LDA run on Zr2SeTe3 (space group P-3m1, no. 164), P-3m1 order with 20% unlike pairs (remark: doubtful: it includes the strain energy of another functional's geometry) finished: energy relative to the P3m1 order with 20% unlike pairs = -0.266 meV/atom
PBEsol run on Zn4S2SeTe (space group P3m1, no. 156), P3m1 order with 10% unlike pairs (remark: doubtful: it includes the strain energy of another functional's geometry) finished: energy relative to the P3m1 order with 20% unlike pairs = 0.248 meV/atom
LDA run on magnesium cadmium zinc telluride Mg2CdZnTe4 (space group P3m1, no. 156), P3m1 order with 30% unlike pairs finished: energy relative to the P3m1 order with 20% unlike pairs = 1.657 meV/atom
optB86b-vdW run on TiMo2SiC4 (space group P3m1, no. 156), P3m1 order with 10% unlike pairs (remark: doubtful: it includes the strain energy of another functional's geometry) finished: energy relative to the P3m1 order with 20% unlike pairs = 24.57 meV/atom
PET-MAD-S 1.6 (machine-learned potential) run on PbGe2SnTe5 (space group P3m1, no. 156), P3m1 order with 40% unlike pairs (remark: doubtful: it includes the strain energy of another functional's geometry) finished: energy relative to the P3m1 order with 20% unlike pairs = 9.767 meV/atom
LDA run on indium gallium aluminum phosphide In2GaAlP4 (space group P3m1, no. 156), P3m1 order with 10% unlike pairs (remark: doubtful: it includes the strain energy of another functional's geometry) finished: energy relative to the P3m1 order with 20% unlike pairs = -0.005 meV/atom
PET-OMAD-S (machine-learned potential) run on cadmium mercury zinc telluride Cd2Hg3ZnTe6 (space group P3m1, no. 156), P3m1 order with 30% unlike pairs finished: energy relative to the P3m1 order with 20% unlike pairs = 0.337 meV/atom
optB88-vdW run on Hf2SSeTe2 (space group P3m1, no. 156), P3m1 order with 40% unlike pairs (remark: doubtful: it includes the strain energy of another functional's geometry) finished: energy relative to the P3m1 order with 20% unlike pairs = -0.243 meV/atom
MACE-MPA-0 (machine-learned potential) run on cadmium mercury zinc telluride Cd2HgZn3Te6 (space group P3m1, no. 156), P3m1 order with 10% unlike pairs finished: energy relative to the P3m1 order with 20% unlike pairs = 0.472 meV/atom
PBEsol run on cadmium mercury zinc sulfide CdHgZn2S4 (space group P3m1, no. 156), P3m1 order with 40% unlike pairs finished: energy relative to the P3m1 order with 20% unlike pairs = -0.040 meV/atom
MACE-MPA-0 (machine-learned potential) run on Ge2BiGaTe5 (space group P3m1, no. 156), P3m1 order with 30% unlike pairs (remark: doubtful: it includes the strain energy of another functional's geometry) finished: energy relative to the P3m1 order with 20% unlike pairs = 0.863 meV/atom